When Nb3TeI7 in P3m1 (uniaxially strained by +1.6% along [11-20], zero transverse strain) is calculated with HSE06+D3(BJ), the calculated band gap Eg is 1.20 eV. When D024 TiPt3 in P63/mmc is calculated with r2SCAN meta-GGA, the average DOS within approximately ±0.4 eV of the Fermi level is 0.500 states/eV per atom. When indium(III) phosphide in P63/mmc is calculated with SCAN+rVV10, the average DOS within approximately ±0.2 eV of the Fermi level is 0.314 states/eV per atom and the mean magnitude of the group velocity on the Fermi surface is 6.482 10⁵ m/s. We ran PBEsol+U+SOC on RbPrSe2 in R-3m and found that its maximum local spin moment is 1.855 μ_B and its largest orbital moment magnitude on any atom is 2.275 μ_B. We ran r2SCAN meta-GGA on ordered Mg0.25Hg0.75S in R3m ((11-20) biaxial strain, ε = +1.5%) and found that its calculated band gap Eg is 0.27 eV. When ordered Cd0.75Hg0.25S0.25Se0.75 in P3m1 is calculated with PET-MAD-S 1.6 (machine-learned potential), the lowest zone-center optical phonon frequency (negative if imaginary) is 26.14 cm⁻¹. We ran MGGAC on CoNi3SiGe in P-6m2 and found that its R at 589 nm is 50.72 %, its refractive index at 589 nm is 2.342, its extinction coefficient κ (λ = 589 nm) is 2.800, its refractive index at 193 nm is 2.244 and its extinction coefficient κ (λ = 193 nm) is 2.320. When Fe6TlGe in P4/mmm is calculated with DFT-LDA, the average DOS within approximately ±0.2 eV of the Fermi level is 0.710 states/eV per atom, the spin polarization around the Fermi energy is -67.37 % and the maximum local spin moment is 2.390 μ_B.